DFT results

HSE06 hybrid DFT predicts that the (110) surface plane of Co2Hf3Si4 [No. 12] (7.1 Å slab) has an E_vac − EF of 3.7 eV.
WC predicts that the (11-20) surface plane of AlNbC2 [No. 166] (6.2 Å slab) has an E_vac − EF of 4.2 eV.
r2SCAN meta-GGA predicts that the (100) surface plane of LaIrAuAl5 [No. 44] (10.3 Å slab) has an E_vac − EF of 4.3 eV.
DFT (PBEsol) gives the (11-20) surface plane of Ti4AuZnC2 [No. 187] (6.1 Å slab) an E_vac − EF of 3.3 eV.
HSE06 hybrid DFT gives the (001) surface plane of TiNb2Ru6Al3 [No. 71] (6.5 Å slab) an E_vac − EF of 4.5 eV.
WC predicts that the (110) surface plane of RhCoAl2 [No. 225] (4.1 Å slab) has an E_vac − EF of 4.8 eV.
DFT (PBEsol) gives the (11-20) surface of Mg4Pt2InAl [P-6m2] (11.2 Å film) an E_vac − EF of 4.3 eV.
DFT (PBEsol) gives the (110) surface plane of Pd5Sn2 [No. 72] (11.5 Å slab) an E_vac − EF of 4.7 eV.
vdW-DF3-opt1 predicts that the (010) surface plane of Zr2Ta3Si4 [No. 14] (3.4 Å slab) has an E_vac − EF of 4.1 eV.
vdW-DF-C09 gives the (001) surface plane of Pt2Ni [No. 141] (22.8 Å slab) an E_vac − EF of 5.4 eV.
DFT (PBEsol) gives the (100) surface of MgLaSn [P4/nmm] (18.4 Å film) an E_vac − EF of 3.5 eV.
DFT-LDA predicts that a nanosheet of Cr2Te2BrI (remark: doubtful) has an E_vac − EF of 5.7 eV.
r2SCAN meta-GGA predicts that the (001) surface plane of La2HfZrPt2 [No. 72] (4.7 Å slab) has an E_vac − EF of 2.8 eV.
r2SCAN meta-GGA predicts that the (100) surface plane of TaNiGe [No. 62] (9.3 Å slab) has an E_vac − EF of 4.9 eV.
DFT-LDA predicts that the (11-20) surface of Hf2AsP [P63/mmc] (5.5 Å film) has an E_vac − EF of 4.4 eV.
HSE06 hybrid DFT predicts that the (11-20) surface plane of Sr3Ni3Ga4 [No. 160] (5.1 Å slab) has an E_vac − EF of 3.0 eV.
rMS-RPBEl gives the (100) surface of BaMnRuP2 [I-4m2] (5.8 Å film) an E_vac − EF of 3.4 eV.
HSE06 hybrid DFT predicts that the (100) surface plane of Ca2Au2Al [No. 15] (14.8 Å slab) has an E_vac − EF of 2.7 eV.
r2SCAN meta-GGA gives the (10-11) surface plane of ZrCo6Si6 [No. 191] (7.3 Å slab) an E_vac − EF of 5.0 eV.
DFT-LDA predicts that a (001) slab of AgSnMnTe3 (film thickness ~9 Å, plane indexed on the ordered lattice, Se replacing the outermost Te atoms) has an E_vac − EF of 5.1 eV.
r2SCAN+D3(BJ)-ATM gives the (101) surface of Rh5Zn [P4/mmm] (5.2 Å film) an E_vac − EF of 4.7 eV.
HSE12s predicts that the (100) surface plane of Zr3W3N4 [No. 5] (7.8 Å slab) has an E_vac − EF of 3.5 eV.
r2SCAN meta-GGA gives the (110) surface plane of Fe3Co3Ni [No. 107] (5.2 Å slab) an E_vac − EF of 4.4 eV.
DFT (PBEsol) gives the (111) surface plane of β-Co (18.0 Å slab) an E_vac − EF of 5.2 eV. In experiments on Co (fcc, Fm-3m), the work function is 5 eV.